Simulation summary

[transition-state theory with Eckart tunneling on ωB97M-V//ωB97X-D3(BJ)] exchange reaction CoCl2(g) + SiH2Cl2(g) → CoHCl(g) + SiHCl3(g) (remark: not checked against measurements): log10 of the per-collision reaction probability at 100 °C in the high-pressure limit = -12.2, log10 of the per-collision reaction probability at 200 °C in the high-pressure limit = -10.6, log10 of the per-collision reaction probability at 300 °C in the high-pressure limit = -9.5, log10 of the per-collision reaction probability at 400 °C in the high-pressure limit = -8.7
[r2SCAN + harmonic transition-state theory] threefold-coordinated Si with back bonds to one Ge, one O and one Si near the interface of HfO2/SiO2 on Si-strained Si0.5Ge0.5(001), 0.4 Å into the Si0.5Ge0.5 from interface 4, the lower (001) face of Si0.5Ge0.5 against SiO2, total charge 0, reaction: Si-H + H′2 → Si-H′ + HH′ (remark: one path at one site in one model; only H's modes are counted; no tunnelling; the same calculation in HSE06 missed its lab check): hydrogen/deuterium rate ratio of the forward reaction at 125 °C = 2.2, hydrogen/deuterium rate ratio of the forward reaction at 400 °C = 2.1
[harmonic transition-state theory on optB88-vdW//rev-vdW-DF2] bond-breaking step Si2H6* → SiH3SiH2* + H* on chlorine-precovered rhodium (211), 5.6 Cl nm⁻², A = 1.07 nm² (remark: the same calculation in rev-vdW-DF2 missed its lab check on clean surfaces' barriers; an adsorbed state may be short-lived; only a state on top of the layer, and a chemisorbed one may have been missed; it may split as it lands; the saddle has no imaginary mode on a rigid slab; the saddle is mainly another motion than the bond's breaking): log10 k_fwd (s⁻¹) at 200 °C = 10.9, log10 k_fwd (s⁻¹) at 300 °C = 11.0, log10 k_fwd (s⁻¹) at 400 °C = 11.1
[r2SCAN meta-GGA] amorphous In-Ga-Zn oxide (In:Ga:Zn = 1:1:2), In atom (bonded to 4 O; 3.74 Å from the defect) at an O vacancy (charge +2; the missing O was bonded to 2 Ga and 1 Zn; nearest metals Zn at 2.6 Å, Ga at 2.9 Å, Ga at 3.0 Å, Zn at 3.1 Å and Zn at 3.2 Å) (remark: not checked against measurements; a learned potential made the glass; includes a lasting rearrangement of the glass; without the cell's charged background, about 0.2 eV higher per unit of positive charge; with the core hole its sign may differ): initial-state chemical shift of the In 1s binding energy from its mean in the defect-free film = 0.56 eV, initial-state In 1s core-level binding energy shift relative to the same atom in the defect-free structure = 0.12 eV
[RPBE] Mg_Al at the Σ3 (112)[1-10] STGB in CsCl-type IrAl, A = 0.88 nm² per solute (remark: not checked against measurements): Rice-Wang embrittlement energy per solute atom, signed negative for embrittlers and positive for cohesion enhancers, solute at its lowest-energy site on either fracture surface = 0.08 eV
[HSE06 hybrid DFT] anatase (TiO2), Al incorporated on the Ti sublattice (Al_Ti), N↑ − N↓ equivalent to 2 μB at q = +1 and 1 μB at q = 0 (remark: the same atoms are lower as another defect; from an extrapolated curve; such values missed their lab check): relaxation energy in charge state +1, from the equilibrium geometry of charge state 0 = 1.05 eV, Huang–Rhys S of the final charge state +1 after a vertical transition at the geometry of charge state 0 = 24
[PBE0-D3(BJ)//ωB97X-D3(BJ)] product complex of the gas-phase ligand exchange Pt(CH3)2(cod) + Al(C2H5)3 → Pt(C2H5)(CH3)(cod) + Al(C2H5)2(CH3), singlet; cod: 1,5-cyclooctadiene (remark: not checked against measurements): relative enthalpy ΔH at 298 K (isolated reactants taken as zero) = -58.2 kJ/mol
[DFT (PBEsol)] rock-salt ZnO co-doped with 8.33 at.% Na and 8.33 at.% In (cation basis), zero stress, one Zn40Na4In4O48 special quasirandom structure (SQS) (remark: not checked against measurements): a lattice parameter = 4.321 Å